First-principles data

Calculations on dissociative ionization of gas-phase BHI2 by electron impact to give BHI⁺ + I + 2e⁻ with CCSD(T)//ωB97X-D3(BJ) (remark: not checked against measurements) yield a 0 K thermochemical limit for the reaction of 10.71 eV. With PBE0-D3(BJ)//ωB97X-D3(BJ), we obtain for the Br⁻ + GaHBr⁺ ion-pair channel of gas-phase GaHBr2 under electron impact (remark: not checked against measurements) a 0 K thermochemical limit for the reaction of 7.86 eV. With ωB97M-V//ωB97X-D3(BJ), we obtain for CoF⁻ formation by electron attachment to gas-phase CoHF with loss of a neutral hydrogen atom (remark: not checked against measurements) a 0 K thermochemical limit for the reaction of 1.46 eV. With CCSD(T)//ωB97X-D3(BJ), we obtain for the appearance of F⁺ from gaseous C2F5 under electron impact (co-products: C2F4 + 2 e⁻) (parent molecule: pentafluoroethyl radical) (remark: not checked against measurements) a 0 K thermochemical limit for the reaction of 20.43 eV. With PBE0-D3(BJ)//ωB97X-D3(BJ), we obtain for the gas-phase dissociative ionization e⁻ + Ir(hfac)(C2H4) → Ir(C2H4) + hfac⁺ (rearranged) + 2 e⁻ (hfac: hexafluoroacetylacetonato) (remark: not checked against measurements) a 0 K thermochemical limit for the reaction of 14.02 eV. Calculations on the gas-phase dissociative ionization e⁻ + GaH3(py) → GaH2(py) + H⁺ + 2 e⁻ (py: pyridine) with ωB97M-V//ωB97X-D3(BJ) (remark: not checked against measurements) yield a 0 K thermochemical limit for the reaction of 16.92 eV. Calculations on the gas-phase dissociative ionization e⁻ + SiMe2(NH2) → SiMe(NH2) + CH3⁺ + 2 e⁻ with PBE0-D3(BJ)//ωB97X-D3(BJ) (remark: not checked against measurements) yield a 0 K thermochemical limit for the reaction of 12.20 eV. With PBE0-D3(BJ)//ωB97X-D3(BJ), we obtain for the electron-induced cleavage of a free AlCl(NH3) molecule into neutral AlCl, the NH3⁺ fragment ion and 2 outgoing electrons (remark: not checked against measurements) a 0 K thermochemical limit for the reaction of 10.52 eV. With PBE0-D3(BJ)//ωB97X-D3(BJ), we obtain for the gas-phase dissociative electron attachment e⁻ + Si2H5(NiPr2) → SiH3SiH2N(CH(CH3)2)CHCH3⁻ (rearranged) + CH3 (parent molecule: (diisopropylamino)disilane) (remark: not checked against measurements) a 0 K thermochemical limit for the reaction of 2.13 eV. With B2GP-PLYP-D3(BJ)//ωB97X-D3(BJ), we obtain for the Cl⁻ + Mg(OH)⁺ ion-pair channel of gas-phase MgCl(OH) under electron impact (remark: not checked against measurements) a 0 K thermochemical limit for the reaction of 8.67 eV. With r2SCAN-D4//ωB97X-D3(BJ), we obtain for the gas-phase dissociative ionization e⁻ + MoOFCl → MoFCl + O⁺ + 2 e⁻ (remark: not checked against measurements) a 0 K thermochemical limit for the reaction of 20.53 eV. With r2SCAN-D4//ωB97X-D3(BJ), we obtain for the gas-phase ion-pair formation e⁻ + GeMeCl → GeMe⁺ + Cl⁻ + e⁻ (remark: not checked against measurements) a 0 K thermochemical limit for the reaction of 7.74 eV. Calculations on the gas-phase dissociative ionization e⁻ + AlMe(iPr) → AlMe + iPr⁺ + 2 e⁻ with ωB97M-V//ωB97X-D3(BJ) (remark: not checked against measurements) yield a 0 K thermochemical limit for the reaction of 8.53 eV. Calculations on the electron-attachment-induced cleavage of vapor-phase BiF5 into neutral BiF4 and the atomic fluorine anion with PBE0-D3(BJ)//ωB97X-D3(BJ) (remark: not checked against measurements) yield a 0 K thermochemical limit for the reaction of -0.90 eV. Calculations on the gas-phase dissociative electron attachment e⁻ + MoF3Cl3 → MoF2Cl3 + F⁻ with CCSD(T)//ωB97X-D3(BJ) (remark: not checked against measurements; some of this molecule's thresholds have a large triples correction) yield a 0 K thermochemical limit for the reaction of -0.32 eV. With PBE0-D3(BJ)//ωB97X-D3(BJ), we obtain for the gas-phase dissociative electron attachment e⁻ + Ta(NEt)F3 → Ta(NEt)F2⁻ + F (remark: not checked against measurements) a 0 K thermochemical limit for the reaction of 5.10 eV.